Simulation summary

| Formula | System | Theory | Remark | Result |
|---|---|---|---|---|
| vacuum-separated Hf₀.₅Zr₀.₅O₂ (001) slab containing 6 cation planes and constructed from the non-centrosymmetric orthorhombic structure (space group Pca2_1) | polar axis c, Hf and Zr in alternate planes, 1×2 cell, with 2 × (OH⁻ added on the positive face and H⁺ added on the negative face), doped with 2 Lu for Hf and 1 O vacancy per 53 Å² cell, dopants in the outermost cation layer at the polarization's positive face | r2SCAN+rVV10 | not checked against measurements; includes a lasting rearrangement of the host | solution energy (taking up bixbyite Lu2O3 and giving off monoclinic HfO2) -0.074 eV per Lu |
| vacuum-separated ZrO₂ (001) slab containing 6 cation planes and constructed from the non-centrosymmetric orthorhombic structure (space group Pca2_1) | polar axis c, 1×2 cell, with 2 × (OH⁻ added on the positive face and H⁺ added on the negative face), doped with 2 Lu for Zr and 1 O vacancy per 53 Å² cell, dopants in the middle layers | r2SCAN+rVV10 | not checked against measurements; the doped film is only metastable; includes a rearrangement of a face | solution energy (taking up bixbyite Lu2O3 and giving off monoclinic ZrO2) -0.016 eV per Lu |
| free-standing wurtzite (P6_3mc) AlN(0001) slab with 7 cation layers | 2×2 cell, with 3 × (OH⁻ added on the positive face and H⁺ added on the negative face), doped with 1 Lu for Al per 33 Å² cell, dopants in the outermost cation layer at the polarization's negative face | r2SCAN on r2SCAN+rVV10 geometries | not checked against measurements | solution energy (taking up rock-salt LuN and giving off wurtzite AlN) 2.177 eV per Lu |